Calculated properties

Formula	Space group	Case	Method	Remark	Result	measured
BiIn2SbTe6	Cm	-	r2SCAN+rVV10	doubtful: it includes the strain energy of another functional's geometry	heat of formation -0.28 eV/atom	-
strontium disilicide	Fddd	-	PBE	-	calculated band-gap energy 0.00 eV	SrSi2 (SrSi2 type, P4332): band gap 0.04 eV (thermal gap from carrier density at 180-300 K, Hall carrier density)
PtAgPb	Imma	-	MACE-MPA-0 (machine-learned potential)	-	volume per atom 21.1 Å³/atom	-
SnCuO2	P4mm	sheet, 1 layer	PBE+D3(BJ)	doubtful	average DOS within approximately ±0.2 eV of the Fermi level 0.243 states/eV per atom	-
FePt2Ni	Pmm2	-	PBEsol	-	lattice constant a 2.694 angstrom; lattice parameter b 4.226 angstrom; c-axis length 4.665 angstrom; theoretical density 15.78 g/cc; mean distance to the closest neighbouring atom 2.615 angstrom; average distance from Pt to its 12 nearest neighbors 2.659 angstrom	FePt2Ni (ferronickelplatinum, P4/mmm): density 15.39 g/cm³
Ga3SbS4	I4/mmm	-	MACE-MPA-0 (machine-learned potential)	-	modulus of rigidity (Hill average) 22.75 GPa; E_Hill 60.32 GPa; C11 120.6 GPa; C12 33.40 GPa; C13 28.12 GPa; C33 100.4 GPa	-
MnNi2In	Fm-3m	neutral Ni vacancy, 32-atom cell, from the pure elements	PBE	-	defect formation enthalpy ΔH_f 0.45 eV	-
MgZnSn2O6	R3	-	LDA	doubtful	directional harmonic mean hole mass ⟨1/m_h*⟩⁻¹ 1.922 m_0	-
NiIrGeSi	Pmm2	-	RPBE	doubtful: it includes the strain energy of another functional's geometry	mixing enthalpy with respect to Pmm2 Ni2GeSi and Pmm2 Ir2GeSi -33.65 meV/atom	-
ZrTaC2	R-3m	(11-20) slab, 6.4 Å slab	PBE	-	work function Φ 3.70 eV	-
ordered Mg0.5Zn0.5O	R-3m	copper at the magnesium position, -1.6% equibiaxial strain in (0001) ∥ cubic {111}, replacing 1 in every 7	PET-OMat-S (machine-learned potential)	-	substitution energy 4.83 eV	-
Bi2Sb4Se6Te3	-	phosphorus at the selenium position (next to 3 Sb) in a sheet, site fraction 1/12	LDA	doubtful: it includes the strain energy of another functional's geometry	substitution energy 1.49 eV	-
V3As2Se3	P31m	-	PBEsol	-	average DOS within approximately ±0.4 eV of the Fermi level 0.782 states/eV per atom; near-E_F spin polarization 36.30 %; maximum local spin moment 0.951 μ_B	-
ordered AlAs0.25Sb0.75	R3m	(11-20) slab, 4.3 Å slab	PBE+D3(BJ)	-	electron affinity 3.68 eV	-
BaSrPt2As2	P-3m1	-	PBEsol	doubtful	average DOS within approximately ±0.4 eV of the Fermi level 0.522 states/eV per atom	-
ZnCdHg10Te12	P1	-	PBEsol	-	theoretical density 8.685 g/cc; mean distance to the closest neighbouring atom 2.727 angstrom; lattice constant a 8.954 angstrom; lattice parameter b 8.955 angstrom; c-axis length 11.02 angstrom; average distance from Cd to its 4 nearest neighbors 2.860 angstrom	-